DFT results

Crystal; System; Method; Remark; Thermochemical threshold at 0 K [eV]
gas-phase dissociative ionization e⁻ + BCl3(py) → BCl2(py)⁺ + Cl + 2 e⁻; py: pyridine; B2GP-PLYP-D3(BJ)//ωB97X-D3(BJ); not checked against measurements; 9.65
dissociative electron attachment to gas-phase PO yielding O⁻ and P; -; PBE0-D3(BJ)//ωB97X-D3(BJ); not checked against measurements; 4.58
gas-phase ion-pair formation e⁻ + CH2(SiMe3)2 → (CH3)3SiCH2Si(CH2)(CH3)2⁺ (rearranged) + H⁻ + e⁻; parent molecule: bis(trimethylsilyl)methane; ωB97M-V//ωB97X-D3(BJ); not checked against measurements; 9.29
gas-phase dipolar dissociation e⁻ + IBr → I⁺ + Br⁻ + e⁻; -; B2GP-PLYP-D3(BJ)//ωB97X-D3(BJ); not checked against measurements; 8.68
gas-phase dissociative electron attachment e⁻ + MoMeF5 → MoMeF4⁻ + F; -; r²SCAN-D4//ωB97X-D3(BJ); not checked against measurements; 1.16
gas-phase dissociative ionization e⁻ + HiPr-fmd → CH3CHNCHNHCH(CH3)2⁺ + CH3 + 2 e⁻; parent molecule: N,N'-diisopropylformamidine; PBE0-D3(BJ)//ωB97X-D3(BJ); -; 8.65
the gas-phase dissociative ionization e⁻ + CF3CH=CHCF3 → CF3CHCHCF2 + F⁺ + 2 e⁻; parent molecule: (E)-1,1,1,4,4,4-hexafluoro-2-butene; r²SCAN-D4//ωB97X-D3(BJ); -; 22.06
gas-phase ion-pair formation e⁻ + Ti(NH2)(NMe2)2 → Ti(NMe2)2⁺ + NH2⁻ + e⁻; -; PBE0-D3(BJ)//ωB97X-D3(BJ); not checked against measurements; 9.17
gas-phase dissociative ionization e⁻ + WF6(NMe3) → WF6⁺ + NMe3 + 2 e⁻; -; PBE0-D3(BJ)//ωB97X-D3(BJ); not checked against measurements; 14.10
the gas-phase ion-pair formation e⁻ + InMe2(NSi2H6) → InMe2⁺ + NSi2H6⁻ + e⁻; -; B2GP-PLYP-D3(BJ)//ωB97X-D3(BJ); not checked against measurements; 6.66
gas-phase dissociative electron attachment e⁻ + AlMe2(SiH3) → AlMe(SiH3) + CH3⁻; -; ωB97M-V//ωB97X-D3(BJ); not checked against measurements; 3.48
the gas-phase ion-pair formation e⁻ + Ru(allyl)I → RuI⁻ + allyl⁺ + e⁻; -; r²SCAN-D4//ωB97X-D3(BJ); not checked against measurements; 9.86
gas-phase dissociative electron attachment e⁻ + GeCl3(dmp) → GeCl3⁻ + dmp; dmp: 3-dimethylaminopropyl; r²SCAN-D4//ωB97X-D3(BJ); not checked against measurements; -0.64
the gas-phase dissociative ionization e⁻ + MgO → Mg + O⁺ + 2 e⁻; -; B2GP-PLYP-D3(BJ)//ωB97X-D3(BJ); not checked against measurements; 15.88
gas-phase dissociative electron attachment e⁻ + n-C6H14 → CH3CHCH2CH2CH2CH3 + H⁻; parent molecule: hexane; PBE0-D3(BJ)//ωB97X-D3(BJ); not checked against measurements; 3.40
gas-phase dissociative electron attachment e⁻ + PhNMe2 → Ph + NMe2⁻; parent molecule: N,N-dimethylaniline; PBE0-D3(BJ)//ωB97X-D3(BJ); not checked against measurements; 3.51
the gas-phase dissociative electron attachment e⁻ + SO2Cl → SO2 + Cl⁻; -; B2GP-PLYP-D3(BJ)//ωB97X-D3(BJ); not checked against measurements; -3.12
the gas-phase dissociative electron attachment e⁻ + BiI → Bi⁻ + I; -; CCSD(T)//ωB97X-D3(BJ); not checked against measurements; 0.90
dissociative electron attachment to gas-phase SiFCl3 yielding SiFCl2⁻ + Cl; -; B2GP-PLYP-D3(BJ)//ωB97X-D3(BJ); not checked against measurements; 2.00
gas-phase dissociative electron attachment e⁻ + Zn(NHMe)2 → Zn(NHMe) + NHMe⁻; -; PBE0-D3(BJ)//ωB97X-D3(BJ); not checked against measurements; 2.83
gas-phase dissociative ionization e⁻ + LaEtCl2 → LaEtCl⁺ + Cl + 2 e⁻; -; ωB97M-V//ωB97X-D3(BJ); not checked against measurements; 10.65
gas-phase dissociative electron attachment e⁻ + ZrCpCl2 → ZrCl2⁻ + Cp; -; CCSD(T)//ωB97X-D3(BJ); not checked against measurements; 3.33
the gas-phase dissociative ionization e⁻ + Mo(CO)2(PMe3) → Mo(CO)(PMe3) + CO⁺ + 2 e⁻; -; r²SCAN-D4//ωB97X-D3(BJ); not checked against measurements; 16.67
gas-phase DEA reaction IrH2Cl2 + e⁻ → IrHCl2 + H⁻; -; CCSD(T)//ωB97X-D3(BJ); not checked against measurements; 2.01
dissociative electron attachment to gas-phase CaO yielding O⁻ and Ca; -; ωB97M-V//ωB97X-D3(BJ); not checked against measurements; 2.40
gas-phase electron-impact dissociative ionization e + CF3CH=CHF → CHFCHCF2⁺ + F + 2e; parent molecule: (E)-1,3,3,3-tetrafluoropropene; CCSD(T)//ωB97X-D3(BJ); -; 12.64
OAc⁻ + Rh(OAc) fragmentation channel in DEA to gaseous Rh(OAc)2; -; PBE0-D3(BJ)//ωB97X-D3(BJ); not checked against measurements; 0.90
reaction Pb(OH)4(g) + e⁻ → Pb(OH)3(g) + OH⁺(g) + 2e⁻; -; ωB97M-V//ωB97X-D3(BJ); not checked against measurements; 15.47
gas-phase dissociative electron attachment e⁻ + MoMe(CO)3 → Mo(CO)3 + CH3⁻; -; r²SCAN-D4//ωB97X-D3(BJ); not checked against measurements; 1.76
gas-phase dissociative ionization e⁻ + Rh(CO)(PMe3) → Rh(CO)⁺ + PMe3 + 2 e⁻; -; ωB97M-V//ωB97X-D3(BJ); not checked against measurements; 9.39
gas-phase ion-pair formation e⁻ + TeMe(CF3) → TeMe⁺ + CF3⁻ + e⁻; -; PBE0-D3(BJ)//ωB97X-D3(BJ); not checked against measurements; 8.98
gas-phase ion-pair formation e⁻ + IrCp(CO)(PH3) → Ir(CO)(PH3)⁺ + Cp⁻ + e⁻; -; ωB97M-V//ωB97X-D3(BJ); not checked against measurements; 9.73